DFT results

compound; symmetry; case; method; remark; result
Nb3VMo4; P4/mmm; -; rMS-RPBEl; -; density of states within about 0.2 eV of the Fermi level 0.624 states/eV per atom
Pd4AuIn; P-1; -; HSE06; -; density of states within about 0.4 eV of the Fermi level 0.323 states/eV per atom
In2GaAl3Sb6; P3m1; -; PET-OMat-S (machine-learned potential); -; "lowest optical phonon at the zone centre (negative if imaginary) 24.59 cm⁻¹; mean lattice thermal conductivity at 300 K 9.230 W/(m K); lattice thermal conductivity across the c axis at 300 K 10.77 W/(m K); lattice thermal conductivity along the c axis at 300 K 6.146 W/(m K); mean lattice thermal conductivity at 300 K with a single isotope of each element 9.337 W/(m K)"
Ta5Cr; P4/mmm; -; HSE12+SOC; -; volume 17.1 Å³ per atom
GdAsO4; I41/amd; -; r2SCAN; -; net moment 1.17 μB per atom
Li2SbTe; Amm2; -; LDA+SOC; -; calculated band gap 0.00 eV
BaLaAu2Sn2; P-3m1; +1.5% uniaxial strain along [0001]; PBEsol; -; lowest optical phonon at the zone centre (negative if imaginary) -25.36 cm⁻¹
BaLa2S4; Fd-3m; -; MACE-MPA-0+D3(BJ) (machine-learned potential); -; Poisson's ratio (Hill average) 0.464
RuPtNiAl3; P4mm; -; PBEsol; without LO-TO splitting; top optical phonon 407 cm⁻¹
RbNbF3; Pm-3m; -; r2SCAN; doubtful: the cells may be in different spin or electronic states, so their differences needn't come from the stated change; highest zone-centre vibration of the computed cell 473.3 cm⁻¹
TiAg; Pm-3m; -; optB86b-vdW; without LO-TO splitting; top optical phonon 175 cm⁻¹
TiIrAs; F-43m; on the lattice of TiCoAs; HSE06; -; calculated smallest direct gap 2.870 eV
TiPd5Si4; P4/mmm; -; HSE06; -; net moment 0.13 μB per atom
AgCuIn2Te4; I-4; 3 GPa; HSE06; -; lowest optical phonon at the zone centre (negative if imaginary) 35.08 cm⁻¹
VRh; Cmmm; -; SevenNet-0 (machine-learned potential); -; lowest optical phonon at the zone centre (negative if imaginary) 61.64 cm⁻¹
Ba2MgTe2Cl2; I4/mmm; -; r2SCAN; -; energy of formation -1.97 eV per atom
Ru2AgGa4; I4/mmm; -; HSE06; -; "density of states within about 0.2 eV of the Fermi level 0.289 states/eV per atom; shear modulus (Hill average) 52.55 GPa; Young's modulus (Hill average) 141.4 GPa; elastic constant C11 181.1 GPa; elastic constant C12 157.4 GPa; elastic constant C13 108.5 GPa"
MgLuScIn; F-43m; -; PET-OMAD-S (machine-learned potential); -; energy of formation -0.29 eV per atom
Ti3S; R-3c; -; MS1; -; energy of formation -0.58 eV per atom
In3Ga3AlP7; R3m; -; SevenNet-l3i5 (machine-learned potential); -; lowest optical phonon at the zone centre (negative if imaginary) 35.34 cm⁻¹
KLuTe2; R-3m; -; PBEsol+U; -; hole mass (harmonic mean over directions) 0.284 m_e
Hf2CN; I41/amd; -; HSE12s+SOC; -; calculated band gap 0.00 eV
Sr6S5Se; C2/m; biaxially strained by +0.75% in the (001) plane; PBEsol; -; lowest optical phonon at the zone centre (negative if imaginary) 95.27 cm⁻¹
Y2HfAs3; P-3m1; -; HSE06; -; "density of states within about 0.2 eV of the Fermi level 0.234 states/eV per atom; shear modulus (Hill average) 66.18 GPa; Young's modulus (Hill average) 161.9 GPa; elastic constant C11 180.6 GPa; elastic constant C12 47.37 GPa; elastic constant C13 64.25 GPa"